Simulation summary

PBEsol predicts that trigonal SbGa3Al2N6 (P3m1) has a cell volume per atom of 12 Å^3/atom.
PBE predicts that monoclinic ordered Ta0.5Nb0.5N (C2) (-1.2% [100] uniaxial strain) has a d_max from N to its first coordination shell of 2.273 Å and an average lateral strain of 0.258 %.
PBEsol gives trigonal ordered Ga0.625Al0.375N (P3m1) (+1% [1-100] uniaxial strain) a cell volume per atom of 11 Å^3/atom.
PBEsol gives hexagonal indium vanadium carbide (InVC2) (P6_3mc) a unit-cell parameter a of 3.395 Å, a cell length c of 11.02 Å, a crystal density of 5.732 g/cm^3 and a mean NN distance of 1.947 Å.
PBE gives potarite (PdHg) (P4/mmm) a formation enthalpy of -0.2 eV/atom. In the lab, PdHg (P4/mmm) shows a formation enthalpy of -11.3 kcal/mol, or -0.245 eV/atom.
PBE gives KScTi2O6 (P4/mmm) a hole conductivity effective mass (directional harmonic mean) of 1.438 m0.
GW (G₀W₀@PBE) predicts that monoclinic HfPtS2Se2 (Pm) ([010]–[100] shear strain: +3%) has a calculated energy band gap of 1.1 eV.
LDA gives Zn3O2S (Imm2) (at 6 GPa) (remark: doubtful) a hole conductivity effective mass (directional harmonic mean) of 0.387 m0.